{"compound": "melt-quenched amorphous InGaZnO4 (quench rate 3 K/ps)", "system": "defect-free, quenched sample 4", "method": "LAK ΔSCF on r2SCAN geometries", "remark": "such values missed their lab check; a learned potential made the glass", "change in the mean O 1s − In 3d binding energy difference relative to crystalline In2O3 [eV]": 0.18, "shift in the mean binding-energy separation (O 1s minus Ga 2p) with respect to crystalline β-Ga2O3 [eV]": -0.21, "change in the mean O 1s − Zn 2p binding energy difference relative to crystalline ZnO [eV]": -0.39}
{"compound": "amorphous In-Ga-Zn oxide (In:Ga:Zn = 3:1:2)", "system": "defect-free, quenched sample 5", "method": "LAK ΔSCF on r2SCAN geometries", "remark": "such values missed their lab check; a learned potential made the glass", "change in the mean O 1s − In 3d binding energy difference relative to crystalline In2O3 [eV]": 0.12, "shift in the mean binding-energy separation (O 1s minus Ga 2p) with respect to crystalline β-Ga2O3 [eV]": -0.30, "change in the mean O 1s − Zn 2p binding energy difference relative to crystalline ZnO [eV]": -0.25}
{"compound": "amorphous oxide with a metal composition of In:Ga:Zn = 1:1:2", "system": "defect-free, quenched sample 1", "method": "r2SCAN ΔSCF", "remark": "such values missed their lab check; a learned potential made the glass", "change in the mean O 1s − In 3d binding energy difference relative to crystalline In2O3 [eV]": 0.13, "shift in the mean binding-energy separation (O 1s minus Ga 2p) with respect to crystalline β-Ga2O3 [eV]": -0.20, "change in the mean O 1s − Zn 2p binding energy difference relative to crystalline ZnO [eV]": -0.35}
{"compound": "amorphous oxide with a metal composition of In:Ga:Zn = 2:2:1", "system": "defect-free, quenched sample 6", "method": "HSE06 ΔSCF on r2SCAN geometries", "remark": "such values missed their lab check; a learned potential made the glass", "change in the mean O 1s − In 3d binding energy difference relative to crystalline In2O3 [eV]": 0.09, "shift in the mean binding-energy separation (O 1s minus Ga 2p) with respect to crystalline β-Ga2O3 [eV]": -0.28, "change in the mean O 1s − Zn 2p binding energy difference relative to crystalline ZnO [eV]": -0.28}
{"compound": "amorphous oxide with a metal composition of In:Ga:Zn = 1:3:2", "system": "defect-free, quenched sample 2", "method": "LAK ΔSCF on r2SCAN geometries", "remark": "such values missed their lab check; a learned potential made the glass", "change in the mean O 1s − In 3d binding energy difference relative to crystalline In2O3 [eV]": 0.27, "shift in the mean binding-energy separation (O 1s minus Ga 2p) with respect to crystalline β-Ga2O3 [eV]": -0.17, "change in the mean O 1s − Zn 2p binding energy difference relative to crystalline ZnO [eV]": -0.32}
{"compound": "amorphous oxide with a metal composition of In:Ga:Zn = 2:1:2", "system": "defect-free, quenched sample 3", "method": "HSE06 ΔSCF on r2SCAN geometries", "remark": "such values missed their lab check; a learned potential made the glass", "change in the mean O 1s − In 3d binding energy difference relative to crystalline In2O3 [eV]": 0.04, "shift in the mean binding-energy separation (O 1s minus Ga 2p) with respect to crystalline β-Ga2O3 [eV]": -0.27, "change in the mean O 1s − Zn 2p binding energy difference relative to crystalline ZnO [eV]": -0.31}
{"compound": "In-Zn-O in the amorphous phase (In:Zn at. ratio 1:3)", "system": "defect-free, quenched sample 4", "method": "HSE06 ΔSCF on r2SCAN geometries", "remark": "such values missed their lab check; a learned potential made the glass", "change in the mean O 1s − In 3d binding energy difference relative to crystalline In2O3 [eV]": 0.01, "change in the mean O 1s − Zn 2p binding energy difference relative to crystalline ZnO [eV]": -0.49}
{"compound": "In-Ga-O in the amorphous phase (In:Ga at. ratio 3:1)", "system": "defect-free, quenched sample 3", "method": "r2SCAN ΔSCF", "remark": "such values missed their lab check; a learned potential made the glass", "change in the mean O 1s − In 3d binding energy difference relative to crystalline In2O3 [eV]": -0.09, "shift in the mean binding-energy separation (O 1s minus Ga 2p) with respect to crystalline β-Ga2O3 [eV]": -0.37}
{"compound": "amorphous oxide with a metal composition of In:Ga:Zn = 4:2:3", "system": "defect-free", "method": "r2SCAN ΔSCF", "remark": "such values missed their lab check; a learned potential made the glass", "change in the mean binding-energy difference O 1s less In 3d (relative to crystalline In2O3, highest of 6 quenched samples) [eV]": 0.15, "1σ of Δ⟨E_B(O 1s) − E_B(In 3d)⟩ over 6 quenched samples [eV]": 0.06, "change in the mean binding-energy difference O 1s less Zn 2p (relative to crystalline ZnO, mean over 6 quenched samples) [eV]": -0.31, "change in the mean binding-energy difference O 1s less Zn 2p (relative to crystalline ZnO, lowest of 6 quenched samples) [eV]": -0.39, "change in the mean binding-energy difference O 1s less Zn 2p (relative to crystalline ZnO, highest of 6 quenched samples) [eV]": -0.24, "1σ of Δ⟨E_B(O 1s) − E_B(Zn 2p)⟩ over 6 quenched samples [eV]": 0.06}
{"compound": "amorphous oxide with a metal composition of In:Ga:Zn = 1:3:6", "system": "defect-free, quenched sample 1", "method": "LAK ΔSCF on r2SCAN geometries", "remark": "such values missed their lab check; a learned potential made the glass", "change in the mean O 1s − In 3d binding energy difference relative to crystalline In2O3 [eV]": 0.05, "shift in the mean binding-energy separation (O 1s minus Ga 2p) with respect to crystalline β-Ga2O3 [eV]": -0.20, "change in the mean O 1s − Zn 2p binding energy difference relative to crystalline ZnO [eV]": -0.24}